DFT results

CrHf$_{6}$Sb$_{2}$ [P$\bar{6}$2m, No. 189] by r²SCAN -> electrons per atom (filled shells, Hf 5d) 3.1, band centre from the Fermi level (filled shells, Hf 5d) -1.91 eV, electrons per atom (filled shells, Cr 3d) 5.1, band centre from the Fermi level (filled shells, Cr 3d) -1.94 eV, electrons per atom (filled shells, Sb 5s) 1.4, band centre from the Fermi level (filled shells, Sb 5s) -10.60 eV
Fe3RhO [Pm-3m] by r2SCAN with spin–orbit coupling -> orbital moments (spins along a, Fe) 0.063 μB, orbital moments (spins along a, Rh) 0.072 μB
CsYPuI6 [P312] by r2SCAN+U -> other spins edge below the valence band top 3.13 eV, other spins edge above the conduction band bottom 0.15 eV
AgAl$_{6}$Ca [P4/mmm, No. 123] by r²SCAN -> field gradient Vzz (Ca) 0.99 ×10²¹ V/m², field gradient's asymmetry (Ca) 0.00, quadrupole coupling size (Ca) 0.980 MHz, highest NQR line (Ca) 0.210 MHz, field gradient Vzz (Ag) -1.10 ×10²¹ V/m², field gradient's asymmetry (Ag) 0.00
AlC$_{2}$SnZr$_{4}$ [P$\bar{6}$m2, No. 187] by r²SCAN -> permittivity at 633 nm (ε1) 2.6, permittivity at 633 nm (ε2) 15
C$_{6}$H$_{12}$O$_{4}$S [P2$_{1}$, No. 4] by r2SCAN+rVV10 -> hole mass (at 2° from a) 3.3 m_e, hole mass (along b) 4.5 m_e
SrAgCrF6 [P21/c] by r2SCAN+U -> volume 14.0 Å³ per atom
Hf3Co8Ni [R3m] by r²SCAN -> shear modulus 63.6 GPa, Young's modulus 171 GPa, Poisson ratio 0.34, density 11.3 g/cm³, hydrostatic bulk modulus 182 GPa, universal anisotropy index 0.13